Computed values

IrSi on top of CdTe (001) by r2SCAN with HSE06 band edges (remark: this method failed a lab check: a barrier's change between two contacts on one III–V crystal; this method failed a lab check: a barrier's change between two nitrides or other such compounds on Si or Ge) -> barrier height ΦBn 0.21 eV, barrier height ΦBp 1.03 eV
cubic Ag (111) on top of rhombohedral YOF (0001) by r2SCAN+rVV10 with HSE06 band edges (remark: this method failed a lab check: a barrier's change between two metals on one substrate) -> barrier height ΦBn 3.08 eV, barrier height ΦBp 3.58 eV
YSi on AlAs(110) by r2SCAN with HSE06 band edges (remark: this method failed a lab check: a barrier's change between two contacts on one III–V crystal; this method failed a lab check: a barrier's change between two nitrides or other such compounds on Si or Ge) -> barrier height ΦBn 0.59 eV, barrier height ΦBp 1.41 eV
In0.125Al0.125Ga0.75N/Al0.0625Ga0.9375N on Al0.0625Ga0.9375N(0001) by HSE06 + spin-orbit coupling -> CBO (Al0.0625Ga0.9375N − In0.125Al0.125Ga0.75N) 0.275 eV, computed Eg(In0.125Al0.125Ga0.75N) 2.940 eV, computed Eg(Al0.0625Ga0.9375N) 3.355 eV
Pt2Ge on top of CdZnTe2 (001) by DFT-r2SCAN -> areal energy density of the interface 0.88 J/m2
film of Zn (0001) on AlF3 (01−12) by r2SCAN+rVV10 (remark: this method failed a lab check: a work of adhesion's change between two substrates) -> reversible work per unit area to separate the interface into two free surfaces 0.26 J/m2, work of adhesion (limited to the metal's work of cohesion) 0.26 J/m2, contact angle 124 °
AlSi in contact with amorphous ZrO2 by DFT-r2SCAN (remark: a learned potential made the glass) -> work function of the metal surface exposed by separating the interface 4.207 eV, work of separation with slabs frozen at the interface geometry 2.435 J/m2
Cu(111) on ZnTiO3(10−14) (ilmenite structure) by r2SCAN+rVV10 -> interface distance d_int 1.48 Å
cubic GaN (110)/cubic LaAlO3 (110) stack by r2SCAN+rVV10 with HSE06 band edges -> VBO (GaN − LaAlO3) 1.68 eV, CBO (GaN − LaAlO3) -0.18 eV
SiGe (space group F-43m) by DFT-r2SCAN (remark: a coarse k-mesh leaves it low) -> relative permittivity (electronic part) 12.1
tetragonal AgGaSe2 (101)/tetragonal MgSiAs2 (101) stack, lattice match 2 by DFT-HSE06 (remark: this method missed its lab check) -> VBO (AgGaSe2 − MgSiAs2) -0.86 eV, CBO (AgGaSe2 − MgSiAs2) -1.22 eV
Rh2Si on Si(001), with segregated B by r2SCAN with HSE06 band edges (remark: this method failed its lab check) -> barrier height ΦBn 0.65 eV, barrier height ΦBp 0.47 eV
orthorhombic Na2PtO2 (011) on orthorhombic AlGaN2 (010) [wurtzite (10-10)] by r2SCAN+rVV10 -> work per unit area to separate the interface into two free surfaces 1.64 J/m2, shortest interatomic distance across the interface 2.12 Å, interface dipole -3.85 eV
Mo0.25W0.75Te2 on BiOBr by r2SCAN+rVV10 with HSE06 band edges (remark: unreliable, as it has next to no gap; this method failed a lab check: barrier for holes) -> VBO (BiOBr − Mo0.25W0.75Te2) -3.109 eV
hexagonal Al5C3N (0001)/rhombohedral Ba2NF (10-14) stack by r2SCAN+rVV10 with HSE06 band edges -> VBO (Al5C3N − Ba2NF) -0.42 eV, CBO (Al5C3N − Ba2NF) 0.04 eV
GaAs1−xPx (x = 0.125)/MgS1−xTex (x = 0.0625) heterojunction on a (110) Ge substrate by HSE06 + spin-orbit coupling -> VBO (GaAs0.875P0.125 − MgS0.9375Te0.0625) 1.797 eV, computed Eg(GaAs0.875P0.125) 1.388 eV, computed Eg(MgS0.9375Te0.0625) 3.636 eV
P4/nmm BaHI(001) on Pbca ZnAs(100) by r2SCAN+rVV10 -> work per unit area to separate the interface into two free surfaces 0.18 J/m2, shortest interatomic distance across the interface 3.32 Å, interface dipole -0.06 eV
cubic GaSb (110)/tetragonal InGaSb2 (100) [zincblende (110)] stack, lattice match 3 by r2SCAN+rVV10 with dielectric-dependent hybrid r2SCAN band edges (remark: this method missed its lab check) -> VBO (GaSb − InGaSb2) -0.09 eV, CBO (GaSb − InGaSb2) 0.43 eV
Sc3W in contact with amorphous SiO2 by r2SCAN with HSE06 band edges (remark: a learned potential made the glass; doubtful) -> barrier height ΦBp 5.968 eV
crystalline ScTaN2 in contact with amorphous ZrO2 by DFT-r2SCAN (remark: a learned potential made the glass) -> work function of the metal surface exposed by separating the interface 2.477 eV, work of separation with slabs frozen at the interface geometry 2.431 J/m2
film of Ir (001) on diamond-type C (110) by r2SCAN+rVV10 (remark: this method failed its lab check) -> reversible work per unit area to separate the interface into two free surfaces 5.43 J/m2, work of adhesion (limited to the metal's work of cohesion) 5.43 J/m2, contact angle 58 °
crystalline Sr on amorphous HfO2 by r2SCAN with HSE06 band edges (remark: a learned potential made the glass; doubtful) -> barrier height ΦBp 4.712 eV
cubic Th (100) on tetragonal BaSrTi2O6 (110) [perovskite (100)] by r2SCAN+rVV10 (remark: this method failed a lab check: work of separation) -> work per unit area to separate the interface into two free surfaces 2.52 J/m2
SiC (110) [F-43m] on cubic Lu2O3 (110) by r2SCAN+rVV10 -> work per unit area to separate the interface into two free surfaces 1.96 J/m2, shortest interatomic distance across the interface 1.67 Å, interface dipole 2.59 eV
tetragonal HfO2 (001) on tetragonal BiOI (001) by r2SCAN+rVV10 -> work per unit area to separate the interface into two free surfaces 0.23 J/m2, shortest interatomic distance across the interface 3.24 Å, interface dipole 0.13 eV
tetragonal HgCdTe2 (100) [zincblende (110)] on tetragonal BaAu2O4 (112) by r2SCAN+rVV10 -> work per unit area to separate the interface into two free surfaces 1.47 J/m2, shortest interatomic distance across the interface 1.99 Å, interface dipole -0.51 eV
film of TiAl (101) on AlF3 (01−12) by r2SCAN+rVV10 (remark: this method failed a lab check: a work of adhesion's change between two substrates) -> reversible work per unit area to separate the interface into two free surfaces 0.85 J/m2, work of adhesion (limited to the metal's work of cohesion) 0.85 J/m2, contact angle 126 °
Ga on top of AlGaN2 (10-10) by DFT-r2SCAN -> areal energy density of the interface 1.31 J/m2
crystalline Hf3Nb in contact with amorphous HfO2 by DFT-r2SCAN (remark: a learned potential made the glass; this method failed its lab check) -> EWF 3.668 eV
Ti5Si3 on top of In2AsP (110) by DFT-r2SCAN -> areal energy density of the interface 0.30 J/m2
TiN on top of SiGe (100) by DFT-r2SCAN -> areal energy density of the interface 1.70 J/m2
SrxPb1−xGeO3 (x = 0.5)/LaGaO3 heterojunction on a (001) LaGaO3 substrate by a dielectric-dependent hybrid + spin-orbit coupling (remark: this method failed a lab check: barrier for electrons) -> CBO (LaGaO3 − Sr0.5Pb0.5GeO3) 3.891 eV